Calculated properties

Ni2Al3 (space group P-3m1), P migration by the interstitial mechanism, at rest P takes a site of Al and pushes that atom out, in the fastest direction, within the (001) plane, under 1 bar each of PH3 and H2, as if the solution stayed dilute and no compound formed; r2SCAN+rVV10 + harmonic transition-state theory on rescaled r2SCAN geometries and vibrations (remark: not checked against measurements; one saddle of the network is mostly a move of host atoms, with an assumed prefactor; beyond the dilute limit, so only a formal value); log10 permeability in atoms/(m·s) at 800 °C: 16.0